crystal	symmetry	system	method	result
fcc Ca	Fm-3m	(110) surface, 5.8 Å film	PBEsol	average distance from each atom to its closest neighbor 3.730 Å; height difference between the highest and lowest nuclei in the film 3.687 Å; shortest interatomic distance d_min 3.687 Å
FeSb2	-	(010) film, about 10 Å thick, with Sn for the outermost Sb	PBE	average distance from each atom to its closest neighbor 2.552 Å; z_max − z_min of the atomic positions 8.243 Å; substituent–host nearest-neighbor distance in the film 2.574 Å
NbSSe	P-3m1	sheet, 4 layers	PBE+D3(BJ)	average distance from each atom to its closest neighbor 2.505 Å; z_max − z_min of the atomic positions 21.48 Å; mean spacing of neighbouring layers 6.055 Å
orthorhombic Hg2STe2Zn	Imm2, #44	(010) surface, 6.6 Å film	PBEsol	average distance from each atom to its closest neighbor 2.575 Å; height difference between the highest and lowest nuclei in the film 4.989 Å; shortest interatomic distance d_min 2.379 Å
trigonal C3Hf2Zr	P-3m1, #164	(10-10) surface, 5.7 Å film	PBE	average distance from each atom to its closest neighbor 2.137 Å; height difference between the highest and lowest nuclei in the film 4.338 Å; shortest interatomic distance d_min 2.129 Å
B1 NZr	-	(001) surface, 9.1 Å film	r2SCAN	average distance from each atom to its closest neighbor 2.207 Å; height difference between the highest and lowest nuclei in the film 6.934 Å; shortest interatomic distance d_min 2.116 Å
orthorhombic BaGe2Sn	Cmcm, #63	(001) surface, 7.8 Å film	LDA	average distance from each atom to its closest neighbor 2.837 Å; height difference between the highest and lowest nuclei in the film 6.384 Å; shortest interatomic distance d_min 2.645 Å
orthorhombic GeSc2SeTe3	Imm2, #44	(010) surface, 11.6 Å film	r2SCAN	average distance from each atom to its closest neighbor 2.697 Å; height difference between the highest and lowest nuclei in the film 9.237 Å; shortest interatomic distance d_min 2.533 Å
rhombohedral AgCrS2	R3m, #160	(11-20) surface, 5.2 Å film	PBEsol	average distance from each atom to its closest neighbor 2.315 Å; height difference between the highest and lowest nuclei in the film 3.733 Å; shortest interatomic distance d_min 2.273 Å
WSeTe	P63mc	sheet, 1 layer	rev-vdW-DF2	average distance from each atom to its closest neighbor 2.614 Å; z_max − z_min of the atomic positions 3.510 Å; unit cell dimension a 3.416 Å
rock salt InN	-	(001) surface, 11.6 Å film	PBEsol	average distance from each atom to its closest neighbor 2.309 Å; height difference between the highest and lowest nuclei in the film 9.275 Å; shortest interatomic distance d_min 2.302 Å
trigonal Te	P3_121, #152	(10-11) surface, 14.8 Å film	PBEsol	average distance from each atom to its closest neighbor 2.808 Å; height difference between the highest and lowest nuclei in the film 15.31 Å; shortest interatomic distance d_min 2.645 Å